Simulation summary

## amorphous In-Ga oxide (In:Ga = 1:5), Ga atom (bonded to 5 O; 3.26 Å from the defect) at interstitial H (charge -1; as a hydroxyl; nearest metals Ga at 2.5 Å, In at 2.7 Å, Ga at 2.7 Å, Ga at 2.9 Å and Ga at 2.9 Å)
r2SCAN meta-GGA results
remark: not checked against measurements; a learned potential made the glass; metals trap two of the electrons, and in HSE06 such forms are almost never as stable as charge +1; without the cell's charged background, about 0.2 eV higher per unit of positive charge; with the core hole its sign may differ
initial-state Ga 1s core-level shift (CLS) from the mean Ga binding energy in the defect-free film: -0.07 eV
defect-induced initial-state shift in the Ga 1s binding energy of the same atom: 0.02 eV

## amorphous oxide of Ga and Zn in the atomic ratio 5:1, Ga atom (bonded to 4 O; 3.93 Å from the defect) at two interstitial H from a split H2 (charge 0; as one H on metal and a hydroxyl; the metals nearest to either H are Ga at 1.6 Å, Ga at 2.4 Å, Ga at 2.5 Å, Zn at 2.8 Å and Ga at 3.0 Å)
r2SCAN meta-GGA results
remark: not checked against measurements; a learned potential made the glass; with the core hole its sign may differ
initial-state Ga 1s core-level shift (CLS) from the mean Ga binding energy in the defect-free film: -0.42 eV
defect-induced initial-state shift in the Ga 1s binding energy of the same atom: -0.08 eV